Formula, Space group, Case, Functional, Remark, Result
Si4 Sn1, C2/m, -, r2SCAN0, doubtful, theoretical HOMO-LUMO energy gap ΔEHL 1.519 eV
SnTe (stannous telluride), R-3m, "neutral antisite Sn on the Te sublattice, 32-atom supercell at +0.75% (0001) epitaxial strain", DFT (r2SCAN), -, theoretical HOMO-LUMO energy gap ΔEHL 0.000 eV
SnTi2S6, P-3m1, "Bi substituting for S (site 1 of 3), 16.7% Bi", MS2, -, theoretical HOMO-LUMO energy gap ΔEHL 0.000 eV
rutile hafnium(IV) oxide, -, "N substituting for O, 1/16 substitution", hybrid DFT (HSE06), -, theoretical HOMO-LUMO energy gap ΔEHL 2.675 eV; net magnetic moment of the simulation cell (spin only) 1 Bohr magnetons; largest local magnetic moment (spin contribution) 0.545 Bohr magnetons
tellurium-I, -, +1.6% biaxial strain in the (0001) plane, rev-vdW-DF2, -, theoretical HOMO-LUMO energy gap ΔEHL 0.153 eV
Br2 Cr1 Ga1 S2, Pmm2, "Hg substituting for Ga, Hg doping level: 16.7%", rev-vdW-DF2, -, theoretical HOMO-LUMO energy gap ΔEHL 0.000 eV
CuCrS2 (copper chromium disulfide), R3m, -, DFT (PBEsol), -, theoretical HOMO-LUMO energy gap ΔEHL 0.094 eV
CoRu15Ge8Si8, P1, -, HSEsol, -, theoretical HOMO-LUMO energy gap ΔEHL 0.000 eV; largest local magnetic moment (spin contribution) 1.598 Bohr magnetons
tetragonal LiH2N, -, "C substituting for N, C doping level: 12.5%", HSEsol, -, theoretical HOMO-LUMO energy gap ΔEHL 3.059 eV; net magnetic moment of the simulation cell (spin only) 1 Bohr magnetons; largest local magnetic moment (spin contribution) 0.407 Bohr magnetons
HgZn2S2Se, P3m1, -, DFT (r2SCAN), -, theoretical HOMO-LUMO energy gap ΔEHL 0.109 eV
SiC (carborundum), C2/m, "N substituting for C, 1/14 substitution", PBE+D4, -, theoretical HOMO-LUMO energy gap ΔEHL 0.000 eV
ZrSiS (zirconium silicon sulfide), P4/nmm, "neutral native S interstitial, 24-atom supercell at -2.4% (001) epitaxial strain", DFT (PBEsol), -, theoretical HOMO-LUMO energy gap ΔEHL 0.000 eV